r²SCAN+rVV10 gives monoclinic InBeLiBr₄ (space group No. 11) a quadrupole coupling size (Be) of 0.078 MHz, a highest NQR line (Be) of 0.044 MHz, a field gradient Vzz (In) of -2.05 ×10²¹ V/m², a field gradient's asymmetry (In) of 0.40, a quadrupole coupling size (In) of 38.2 MHz and a highest NQR line (In) of 6.29 MHz. r²SCAN+U gives trigonal IrRhMnO₆ (space group No. 163) a quadrupole coupling size (O) of 4.74 MHz and a highest NQR line (O) of 1.41 MHz. r2SCAN gives orthorhombic GaCuY₂Ge₂ (space group No. 25) a quadrupole coupling size (Ga) of 8.61 MHz and a highest NQR line (Ga) of 4.37 MHz. r2SCAN gives orthorhombic GaTiGe (space group No. 63) a quadrupole coupling size (Ga) of 3.91 MHz, a highest NQR line (Ga) of 1.96 MHz, a field gradient Vzz (Ge) of 14.3 ×10²¹ V/m², a field gradient's asymmetry (Ge) of 0.35, a quadrupole coupling size (Ge) of 67.7 MHz and a highest NQR line (Ge) of 11.2 MHz. r2SCAN gives orthorhombic Ni₉La₂Ge (space group No. 65) a quadrupole coupling size (Ge) of 11.7 MHz and a highest NQR line (Ge) of 1.83 MHz. r²SCAN+rVV10 predicts that hexagonal SnFrSb (space group No. 186) has a quadrupole coupling size (Sb) of 189 MHz and a highest NQR line (Sb) of 56.7 MHz. r2SCAN predicts that orthorhombic RbVO₉S₂ (space group No. 19) has a quadrupole coupling size (V) of 3.50 MHz and a highest NQR line (V) of 0.678 MHz. r2SCAN gives tetragonal CuNa₅O₄ (space group No. 129) a quadrupole coupling size (O) of 7.62 MHz and a highest NQR line (O) of 2.21 MHz. r2SCAN predicts that tetragonal EuLi₂SiO₄ (space group No. 121) has a quadrupole coupling size (Eu) of 9.37 MHz, a highest NQR line (Eu) of 2.81 MHz, a field gradient Vzz (Si) of -0.22 ×10²¹ V/m², a field gradient's asymmetry (Si) of 0.00, a field gradient Vzz (O) of 3.56 ×10²¹ V/m² and a field gradient's asymmetry (O) of 0.04. r²SCAN+rVV10 predicts that rhombohedral Pb₂LiNaCl₆ (space group No. 146) has a quadrupole coupling size (Li) of 0.019 MHz and a highest NQR line (Li) of 0.009 MHz. r2SCAN gives tetragonal InRh₅La₂Si₂ (space group No. 127) a quadrupole coupling size (In) of 138 MHz, a highest NQR line (In) of 23.0 MHz, a field gradient Vzz (Si) of -1.52 ×10²¹ V/m² and a field gradient's asymmetry (Si) of 0.89. r²SCAN+rVV10 gives HfTaTe4 (space group P2/m) a quadrupole coupling size (Ta) of 1293 MHz and a highest NQR line (Ta) of 275 MHz. r2SCAN gives hexagonal Zn₆Ca₂Ge₃ (space group No. 189) a quadrupole coupling size (Ge) of 20.2 MHz and a highest NQR line (Ge) of 3.26 MHz. r²SCAN+rVV10 gives trigonal HfTlNaCl₆ (space group No. 163) a quadrupole coupling size (Cl) of 13.2 MHz and a highest NQR line (Cl) of 6.68 MHz. r²SCAN+rVV10 predicts that triclinic C₂₀H₁₈N₂O₂S₂ (space group No. 2) has a quadrupole coupling size (N) of 3.29 MHz, a highest NQR line (N) of 2.82 MHz, a field gradient Vzz (S) of -22.7 ×10²¹ V/m², a field gradient's asymmetry (S) of 0.79, a quadrupole coupling size (S) of 38.1 MHz and a highest NQR line (S) of 21.0 MHz. r2SCAN gives Sr2MgMoO6 (space group P21/c) a quadrupole coupling size (Mg) of 0.447 MHz, a highest NQR line (Mg) of 0.127 MHz, a field gradient Vzz (Mo) of 0.63 ×10²¹ V/m², a field gradient's asymmetry (Mo) of 0.37, a quadrupole coupling size (Mo) of 0.333 MHz and a highest NQR line (Mo) of 0.097 MHz.